First-principles data

Crystal; Space group; Case; Theory; Remark; Result
orthorhombic Ca2SrTe3; Immm; vacant tellurium site, Wyckoff position 4j (0.5, 0, 0.17); DD-RSH-CAM; further charges may be stable; "transition level above valence band (+2/+1) 1.45 eV; transition level below conduction band (+2/+1) 1.31 eV; transition level above valence band (+1/0) 2.26 eV; transition level below conduction band (+1/0) 0.51 eV"
tetragonal Ag2LiPS4; I-42m; nickel atom occupying a lithium lattice site; r2SCAN with HSE06 band edges; further charges may be stable; "unpaired electrons (charge +1) 2; unpaired electrons (charge 0) 1; unpaired electrons (charge -2) 1; unpaired electrons (charge -3) 0.00"
orthorhombic GaCuLa2Se5; Cmc21; gallium on the lanthanum site, 4a (0, 0.12, 0); r2SCAN+rVV10 with HSE06 band edges; further charges may be stable; "transition level above valence band (0/-1) 1.07 eV; transition level below conduction band (0/-1) 0.33 eV; transition level above valence band (-1/-2) 1.31 eV; transition level below conduction band (-1/-2) 0.09 eV"
orthorhombic Sc2TeSe2; Immm; magnesium atom occupying a scandium lattice site; r2SCAN+rVV10 with HSE06 band edges; -; "transition level above valence band (0/-1) 0.01 eV; transition level below conduction band (0/-1) 1.33 eV"
tetragonal In2AuPdBa; P4/nmm; (1 0 1) surface, Au-terminated, with In beneath; r2SCAN; -; surface energy 0.85 J/m2
tetragonal Ti2Sr3O5F4; I4/mmm; (1 0 0) surface, Ti2Sr3O5F4-terminated, with Ti2Sr3O5F4 beneath, from the bulk band edges; HSE06; -; electron affinity 2.93 eV
monoclinic BaO6; C2/c; -; r2SCAN; -; "nearest neighbours (O–O) 1.26 Å; nearest neighbours (Ba–O) 2.67 Å"
W(Te1−xSex)2 (x = 0.75); P63/mmc; random substitutional alloy; HSE06; -; gaps to the conduction edge at other points (K) 1.68 eV
HfZrO4; Pc; Sc on Hf's site next to W on Hf's site, an ordered alloy; PBE0; -; "binding energy (positive if they attract) (Sc_Hf(0) + W_Hf(+2) → Sc_Hf–W_Hf(+2)) 0.16 eV; binding energy (positive if they attract) (Sc_Hf(-1) + W_Hf(+2) → Sc_Hf–W_Hf(+1)) 0.43 eV; binding energy (positive if they attract) (Sc_Hf(-1) + W_Hf(+1) → Sc_Hf–W_Hf(0)) 0.23 eV; binding energy (positive if they attract) (Sc_Hf(-1) + W_Hf(0) → Sc_Hf–W_Hf(-1)) 0.03 eV; binding energy (positive if they attract) (Sc_Hf(-1) + W_Hf(-1) → Sc_Hf–W_Hf(-2)) -0.07 eV"
SnxTi1−xSe2 (x = 0.758); P-3m1; random substitutional alloy; r2SCAN+rVV10; -; "mean nearest neighbour distances (Sn–Se) 2.71 Å; mean nearest neighbour distances (Ti–Se) 2.60 Å"
cubic Ga4As3N; P-43m; neutral vacant nitrogen site, N-rich limit; r2SCAN; -; formation energy 1.85 eV
2H-WSe2; P63/mmc; indium atom occupying a tungsten lattice site; r2SCAN+rVV10 with HSE06 band edges; further charges may be stable; "zero phonon line (electron capture at charge 0) 0.88 eV; relaxation energy (electron capture at charge 0) 0.08 eV; emission peak if radiative (electron capture at charge 0) 0.81 eV; emission width at 300 K (electron capture at charge 0) 0.15 eV"
diamond cubic Si; Fd-3m; Sn on Si's site next to interstitial Co; r2SCAN; at or just beyond a band edge in HSE06; transition level above valence band (+1/0) 0.56 eV
hexagonal V3Sr5O13; P63/m; (10-11) surface, terminated by a half-occupied layer of O, with a half-occupied layer of Sr, O, a half-occupied layer of O and SrVO beneath; r2SCAN; -; "filled surface states above valence top 0.28 eV; tensile surface stress averaged over directions 0.0 N/m"
triclinic Hf3CeO8; P-1; (0 1 0) surface, O-terminated, with O and O beneath, from the bulk band edges; r2SCAN; -; electron affinity 4.94 eV
C2H3KS3; P21/c; (001) surface, ending in S over H, from the bulk band edges; r2SCAN+rVV10; -; ionization potential 5.52 eV
monoclinic CuBaSi2P3; P21/m; oxygen atom occupying a phosphorus lattice site, crystallographic site 4f, (x, y, z) = (0.38, 0.55, 0.25); r2SCAN with HSE06 band edges; -; "transition level above valence band (+1/-1) 0.74 eV; transition level below conduction band (+1/-1) 0.40 eV"
tetragonal SnHgAg2S4; I-42m; vacant sulfur site, defect formation energy minimized over growth conditions; r2SCAN+rVV10 with HSE06 band edges; further charges may be stable; formation energy with Fermi level in mid gap 1.27 eV
monoclinic ZrO2; P21/c; Al on Zr's site next to Cl on O's site; HSE06; -; "metastable transition level above valence band (+3/+2) 0.28 eV; metastable transition level below conduction band (+3/+2) 4.92 eV; metastable transition level above valence band (+2/+1) 0.73 eV; metastable transition level below conduction band (+2/+1) 4.48 eV; metastable transition level above valence band (+1/0) 0.55 eV; metastable transition level below conduction band (+1/0) 4.65 eV"
monoclinic Mn3Cd2O8; C2/m; (1 1 0) surface, O-terminated, with O and Cd beneath; r2SCAN+U; -; moment within spheres of topmost atoms (Mn) 2.41 μB
trigonal Cd2SrAs2; P-3m1; (10-12) surface, As-terminated, with Cd beneath; r2SCAN+rVV10; -; outer atoms move out from slab middle (As) 0.05 Å
β-Ga2O3; C2/m; pair made of a silicon atom occupying a gallium lattice site and a titanium atom occupying a gallium lattice site; HSE06; shallow levels aren't counted; "highest stable charge 2 e; lowest stable charge 1 e"
CaCoP2O7; P-1; (001) surface, ending in O over O and CaP; r2SCAN+U; -; outer atoms move out from slab middle (O) -0.38 Å
Y6RuI10; P-1; (001) surface, ending in I over I and I; r2SCAN+rVV10; -; tensile surface stress averaged over directions 0.0 N/m
orthorhombic InYSr2S5; Cmc21; (1 0 0) surface, InYSr2S5-terminated, with InYSr2S5 beneath; r2SCAN; -; "outer atoms move out from slab middle (Sr) -0.26 Å; outer atoms move out from slab middle (Y) -0.34 Å; outer atoms move out from slab middle (In) -0.16 Å"
tetragonal ScLiO2; I41/amd; fluorine atom occupying an oxygen lattice site; r2SCAN with HSE06 band edges; further charges may be stable; "unpaired electrons (charge +1) 0.00; unpaired electrons (charge 0) 1"
Sr3O(CO4); I4/mcm; Li on Sr's site, site 8h at 0.18 0.68 0; HSE06; -; "transition level above valence band (+1/-1) 1.21 eV; transition level below conduction band (+1/-1) 5.37 eV"
Sr2FeNbO6; Fm-3m; (111) surface, ending in half a plane of Fe over SrO3; r2SCAN+U; -; surface energy 1.52 J/m2
(GdxY1−x)2Ti2O7 (x = 0.25); Fd-3m; random substitutional alloy; HSE06; -; calculated band gap 4.46 eV
orthorhombic MgSe2O5; Pbcn; hydrogen at an interstitial site, defect formation energy minimized over growth conditions; r2SCAN with HSE06 band edges; -; formation energy with Fermi level in mid gap 1.31 eV
tetragonal Bi2GdO4I; P4/mmm; (1 0 2) surface, O-terminated, with O and GdBi2I beneath; r2SCAN; -; "filled surface states above valence top 0.69 eV; tensile surface stress averaged over directions 0.7 N/m"
olivine FePO4; Pnma; (110) surface, ending in O over O, P, half a plane of O, Fe, half a plane of O, O, O and P, from the bulk band edges; r2SCAN+U; -; electron affinity 7.54 eV